Simulation summary

DFT (r2SCAN) run on UBe14C8 [P-3m1] (remark: the magnetic order is undecided) finished: net magnetic moment = 0.00 μB per atom
r2SCAN+rVV10 run on Cs2Li3I5 [C2/m] finished: density = 4.04 g/cm³, energy above competing phases = 0 meV/atom, cohesive energy = 2.91 eV/atom
r2SCAN+rVV10 run on KPb2Cl5 [I4/mcm] finished: highest vibration at Γ, without the longitudinal shift = 220 cm⁻¹, frequency of the strongest Raman line = 212 cm⁻¹, scattering efficiency of the strongest Raman line above 50 cm⁻¹ = 432.9 10⁻⁹ per cm and steradian, scattering efficiency of all the Raman lines above 50 cm⁻¹, longitudinal ones aside = 989.6 10⁻⁹ per cm and steradian, share of the strongest Raman line in the area of all above 50 cm⁻¹, longitudinal ones aside = 44 %
DFT (PBEsol) run on Zr3InN [Imma] finished: density = 7.50 g/cm³, states at Fermi level = 0.60 per eV per atom
hybrid DFT (HSE06) run on rhombohedral CaUO4 finished: calculated band gap = 3.83 eV
r2SCAN+rVV10 with independent particles and HSE06's gap, at long wavelengths run on GaSn2Br5 [P21/c] finished: long-wave birefringence by independent particles = 0.080, long-wave refractive index by independent particles = 2.32
DFT (r2SCAN) run on BeGeO3 [Cc] (remark: without LO-TO splitting) finished: highest zone-center phonon frequency = 1013 cm⁻¹
hybrid DFT (HSE06) run on LiGaTiO4 [P4122] finished: calculated band gap = 4.34 eV
DFT (r2SCAN) run on SrTh(PO4)2 [P-1] finished: formation energy = -3.23 eV per atom
r2SCAN+rVV10 run on Ba2Sn [Pnma] finished: volume = 43.2 Å³ per atom
r2SCAN+rVV10 run on Ba2Zn2Sb3 [I4/mmm] finished: density = 6.05 g/cm³, energy above competing phases = 108 meV/atom, cohesive energy = 3.05 eV/atom, states at Fermi level = 0.41 per eV per atom
hybrid DFT (HSE06) run on CsHBrCl [Pmmn] finished: calculated least direct gap = 5.86 eV
DFT (r2SCAN) run on Ca2NbN3 [P-1] finished: hole mass in the heaviest direction = 1.39 mₑ, holes' distance to the next band at their edge = 0.01 eV, electrons' least distance to the next band, among the states near their edge = 0.80 eV, holes' least distance to the next band, among the states near their edge = 0.00 eV
DFT (PBEsol) run on SrLaNi4P4 [P4/mmm] finished: mean linear thermal expansion at 300 K in the full quasi-harmonic approximation by PBEsol = 27.0 10⁻⁶/K, share of the other modes' expansion at 300 K that stiffening modes cancel, by PBEsol = 0.0 %, product of the bulk modulus at 0 K and the squared mean linear expansion at 300 K by PBEsol = 37.2 J/(m³ K²)
DFT (r2SCAN) run on Re3B [Cmcm] finished: formation energy = -0.23 eV per atom
DFT (r2SCAN) run on Cs2TiS3 [Cmcm] finished: density = 3.60 g/cm³, energy above competing phases = -67 meV/atom, cohesive energy = 4.12 eV/atom
r2SCAN+rVV10, averaged at 300 K run on TlSmSe2 [R-3m] finished: mean hole mass = 0.29 mₑ
r2SCAN+D4 run on H2SO4 [C2/c] finished: depth of the polar well = 0.0 meV per atom, barrier to reversing the polarisation = 0.0 meV per atom
DFT (r2SCAN) run on LiIr2Sn [Fm-3m] finished: formation energy = -0.31 eV per atom
hybrid DFT (HSE06) run on K3Cl2F5 [P-3m1] finished: calculated least direct gap = 5.22 eV, density = 2.11 g/cm³, energy above competing phases = 15 meV/atom
HSE06+D3 run on SiAsH [P3m1] finished: calculated least direct gap = 3.62 eV, density = 3.18 g/cm³, energy above competing phases = 77 meV/atom
DFT (r2SCAN) run on PaCO [C2/m] finished: formation energy = -2.15 eV per atom
DFT (r2SCAN) run on BiRhO3 [R3c] finished: formation energy = -1.06 eV per atom
r2SCAN+rVV10 run on Ba3SbI3 [Pm-3m] finished: density-of-states mass of the electrons = 1.09 mₑ, electron mass in the lightest direction = 0.45 mₑ, electron mass in the heaviest direction = 0.45 mₑ, electrons' distance to the next band at their edge = 0.00 eV, density-of-states mass of the holes = 0.88 mₑ, hole mass in the lightest direction = 0.42 mₑ